Formula & System & Functional & Remark & Result \\
\hline
the first transition state in the aqueous cleavage of the B-F bond of [B(OH)3-F]⁻ by water (helped by HF) & 3 further explicit waters, etchant at 1 mol/L, dissociative path; at this point: B-F breaks and H transfer & B3LYP-D4/C-PCM & - & internuclear distance of the scissile B–F bond to the leaving group 1.977 Å; imaginary frequency (absolute value) 248 cm⁻¹ \\
transition state of the gas-phase ligand metathesis of BF3 with BCl3 yielding BClF2 and BCl2F & singlet pathway, elementary step 2 of 2 & ωB97X-D3(BJ) & - & scissile B–F bond distance 1.67 Å; Mayer bond order of the B–F bond broken in the reaction 0.51; scissile B–Cl bond distance 2.13 Å; Mayer bond order of the B–Cl bond broken in the reaction 0.60; distance between the B and Cl atoms that become bonded in the reaction 1.90 Å; boron-chlorine bond order from Mayer analysis for the bond that the reaction forms 0.87 \\
transition state of the gas-phase ligand metathesis of InF3 with BH3 yielding InHF2 and BH2F & singlet pathway, elementary step 2 of 2 & ωB97X-D3(BJ) & - & distance between the B and F atoms that become bonded in the reaction 1.41 Å; boron-fluorine bond order from Mayer analysis for the bond that the reaction forms 0.87 \\
intermediate in the aqueous cleavage of the B-F bond of [B(OH)3-F]⁻ by water & 3 further explicit waters, in pure water, dissociative path; at this point: with the bond broken and nothing in its place & B3LYP-D4/C-PCM & - & internuclear distance of the scissile B–F bond to the leaving group 3.415 Å \\
first transition state in the aqueous cleavage of the B-F bond of [B(OH)3-F]⁻ by OH⁻ & 3 further explicit waters, etchant at 1 mol/L, dissociative path; at this point: B-F breaks & B3LYP-D4/C-PCM & continuum solvation is poor at so high a charge & internuclear distance of the scissile B–F bond to the leaving group 1.956 Å; imaginary frequency (absolute value) 244 cm⁻¹ \\
the transition state of the gas-phase ligand exchange SiF4 + BH3 → SiHF3 + BH2F & singlet path & ωB97X-D3(BJ) & - & forming B–F bond length 1.56 Å; MBO(B···F) for the bond being formed 0.57 \\
gaseous BF2(OH2)⁺ & singlet, cation of: aquadifluoroboron & ωB97X-D3(BJ) & - & central atom–ligand distance d(B–F) 1.284 Å; B–O distance 1.474 Å; θ_F-B-F 131 deg; F–B–O angle 114 deg \\
gaseous BF3(NH3) & - & PBE0-D3(BJ) & - & interatomic distance between the central boron atom and the fluorine atom of the ligand 1.369 Å; interatomic distance between the central boron atom and the nitrogen atom of the ligand 1.670 Å; partial charge on the central B from IAO population analysis 0.90 e; Bader partial charge on the B centre 2.45 e \\
gaseous BF⁺ & doublet, cation of: boron monofluoride & ωB97X-D3(BJ) & - & B–F distance 1.218 Å \\
gaseous BF2Cl⁻ & doublet, anion of: chlorodifluoroborane & ωB97X-D3(BJ) & the ion is at best metastable & central atom–ligand distance d(B–F) 1.388 Å; B–Cl distance 1.931 Å; Cl–B–F angle 110 deg; θ_F-B-F 112 deg \\
an intermediate of the gas-phase ligand exchange TaF5 + BH3 → TaHF4 + BH2F & singlet, with both the old and the new bonds & ωB97X-D3(BJ) & - & distance between the B and F atoms that become bonded in the reaction 1.56 Å; boron-fluorine bond order from Mayer analysis for the bond that the reaction forms 0.57 \\
transition state of the gas-phase ligand metathesis of MoF6 with BH3 yielding MoHF5 and BH2F & reaction path with 2S+1 = 1 & ωB97X-D3(BJ) & - & forming B–F bond length 1.90 Å; MBO(B···F) for the bond being formed 0.23 \\
gaseous BF3(SMe2) & - & PBE0-D3(BJ) & - & interatomic distance between the central boron atom and the fluorine atom of the ligand 1.360 Å; interatomic distance between the central boron atom and the sulfur atom of the ligand 2.148 Å; partial charge on the central B from IAO population analysis 0.82 e; Bader partial charge on the B centre 2.38 e \\
first intermediate in the aqueous cleavage of the B-F bond of [B(OH)3-F]⁻ by water (helped by HF) & 3 further explicit waters, etchant at 1 mol/L, dissociative path; at this point: with the bond broken and nothing in its place & B3LYP-D4/C-PCM & - & internuclear distance of the scissile B–F bond to the leaving group 4.758 Å \\
GaHF2···BH2F product complex formed by gas-phase ligand exchange between GaF3 and BH3 & spin multiplicity 1 & ωB97X-D3(BJ) & - & distance between the B and F atoms that become bonded in the reaction 1.54 Å; boron-fluorine bond order from Mayer analysis for the bond that the reaction forms 0.64 \\